Relaxed structures from a DFT study of the reaction Rh(EtCp)(chd)* + O* → Rh(cyclo[C(CHCH3)CHCHCHCH])(chd)* + OH* on Rh(211) precovered with 7.9 O per nm²

They can include metastable forms and reference structures, such as a clean host or a free molecule. Learned potentials proposed many of the starting structures, and made any amorphous part.

A slab (O14Rh120), relaxed in rev-vdW-DF2 with the first 60 atoms held:
134
Lattice="13.4753 0 0 -2.6951 13.2031 0 0 0 27.5" pbc="T T F"
Rh 6.738 0 6
Rh -0.27 1.32 6
Rh 6.199 2.641 6
Rh -0.808 3.961 6
Rh 5.66 5.281 6
Rh -1.347 6.601 6
Rh 5.121 7.922 6
Rh -1.887 9.242 6
Rh 4.582 10.562 6
Rh -2.426 11.883 6
Rh 2.156 0.44 6.778
Rh 8.624 1.76 6.778
Rh 1.617 3.081 6.778
Rh 8.085 4.401 6.778
Rh 1.078 5.721 6.778
Rh 7.546 7.042 6.778
Rh 0.539 8.362 6.778
Rh 7.007 9.682 6.778
Rh 0 11.002 6.778
Rh 6.468 12.323 6.778
Rh 11.05 0.88 7.556
Rh 4.043 2.2 7.556
Rh 10.511 3.521 7.556
Rh 3.504 4.841 7.556
Rh 9.972 6.161 7.556
Rh 2.965 7.482 7.556
Rh 9.433 8.802 7.556
Rh 2.426 10.122 7.556
Rh 8.894 11.443 7.556
Rh 1.887 12.763 7.556
Rh 0 0 8.334
Rh 6.468 1.32 8.334
Rh -0.539 2.641 8.334
Rh 5.929 3.961 8.334
Rh -1.078 5.281 8.334
Rh 5.39 6.601 8.334
Rh -1.617 7.922 8.334
Rh 4.851 9.242 8.334
Rh -2.156 10.562 8.334
Rh 4.312 11.883 8.334
Rh 8.894 0.44 9.112
Rh 1.887 1.76 9.112
Rh 8.355 3.081 9.112
Rh 1.347 4.401 9.112
Rh 7.816 5.721 9.112
Rh 0.808 7.042 9.112
Rh 7.277 8.362 9.112
Rh 0.27 9.682 9.112
Rh 6.738 11.002 9.112
Rh -0.269 12.323 9.112
Rh 4.312 0.88 9.89
Rh 10.78 2.2 9.89
Rh 3.773 3.521 9.89
Rh 10.241 4.841 9.89
Rh 3.234 6.161 9.89
Rh 9.702 7.482 9.89
Rh 2.695 8.802 9.89
Rh 9.163 10.122 9.89
Rh 2.156 11.443 9.89
Rh 8.624 12.763 9.89
Rh 5.66 5.271 10.641
Rh 12.112 6.605 10.644
Rh 5.113 7.916 10.613
Rh 4.562 10.56 10.642
Rh 11.033 11.888 10.636
Rh 6.729 0.006 10.666
Rh 13.195 1.34 10.651
Rh 6.197 2.625 10.664
Rh 12.661 3.952 10.66
Rh 11.556 9.256 10.672
Rh 2.156 0.443 11.403
Rh 8.087 4.389 11.381
Rh 1.07 5.712 11.382
Rh 7.534 7.028 11.407
Rh 0.502 8.356 11.396
Rh 6.972 9.673 11.416
Rh -0.063 11.019 11.449
Rh 6.456 12.321 11.382
Rh 8.621 1.756 11.469
Rh 1.609 3.081 11.464
Rh 11.052 0.87 12.177
Rh 4.052 2.21 12.179
Rh 10.51 3.537 12.188
Rh 3.513 4.842 12.163
Rh 9.963 6.157 12.222
Rh 2.948 7.468 12.153
Rh 9.416 8.777 12.164
Rh 2.399 10.125 12.158
Rh 8.858 11.424 12.191
Rh 1.886 12.755 12.167
Rh 13.461 0.029 12.93
Rh 6.505 1.289 13.049
Rh 5.886 3.951 13.037
Rh 12.367 5.298 12.984
Rh 5.361 6.604 12.97
Rh 11.826 7.964 12.99
Rh 4.81 9.2 12.97
Rh 4.266 11.83 13.043
Rh -0.488 2.677 13.051
Rh 11.278 10.589 13.117
Rh 7.747 5.703 13.714
Rh 7.16 8.305 13.713
Rh 0.251 9.652 13.694
Rh 6.694 10.937 13.731
Rh 8.935 0.402 13.817
Rh 8.362 3.045 13.843
Rh 0.822 7.127 13.772
Rh 1.931 1.813 13.868
Rh 1.39 4.456 13.858
Rh -0.226 12.293 13.885
Rh 2.666 8.815 14.403
Rh 3.817 3.562 14.53
Rh 3.319 6.314 14.47
Rh 2.153 11.334 14.478
O 1.021 0.236 14.575
Rh 10.906 2.187 14.617
Rh 10.269 4.873 14.639
O -0.031 5.608 14.612
Rh 9.63 7.45 14.65
Rh 9.043 9.972 14.612
Rh 8.794 12.581 14.602
Rh 4.427 0.92 14.711
O 6.933 4.208 14.686
O 5.352 11.99 14.683
O 6.277 1.145 14.949
O 10.334 11.337 14.86
O 12.71 2.621 14.954
O 10.19 0.521 15.417
O 11.023 6.448 15.36
O 8.135 8.461 15.424
O 3.064 2.037 15.538
O 9.526 3.325 15.484
O 2.638 4.859 15.493
O 0.989 12.429 15.541
